formula & case & theory & remark & orders of magnitude by which uptake on W(110) is faster than on SiO$_{2}$ at 150 °C & orders of magnitude by which uptake on W(110) is faster than on SiO$_{2}$ at 250 °C \\
\hline
clean W(110) compared with amorphous SiO$_{2}$ with an OH density of 4.1 nm⁻² & initial uptake of (cyclopentadienyl)trimethoxohafnium after the inhibitor bis(dimethylamino)dimethylsilane (100 Pa; a full layer wherever it stays), precursor partial pressure 10 Pa & transition-state theory on rev-vdW-DF2//r2SCAN+rVV10 (no better than guessing on published processes) & this method missed its lab check on sticking probabilities; first steps on ideal surfaces, not a film's selectivity; one patch of a glass that a learned potential made; the slab has a lower form; this approach missed its lab check on selectivity; uptake on SiO2 is rough; uptake on W(110) is rough & -7.1 & -6.0 \\